Computed values

formula	case	functional	calculated smallest direct gap [eV]
HfSe2	two-dimensional crystal, bilayer, one layer rotated by 180°, Se at the hollow site	optB86b-vdW	0.891